Simulation summary

Task: estimate the rVV10 result for C12H8AuN5O3 [C2] (ε_biax = -1.5% in the (001) plane).
Answer: average volume per atom 11 Å3/atom

Task: estimate the DFT (PBEsol) result for LaYO3 [P-6m2] (+0.8% biaxial strain in the (0001) plane).
Answer: average volume per atom 21 Å3/atom